{"compound": "CoCuSn2", "space_group": "P-3m1", "system": "-1.5% biaxial strain in the (11-20) plane", "method": "PET-MAD-S 1.6 (machine-learned potential)", "V/N [Å³ per atom]": 17.4}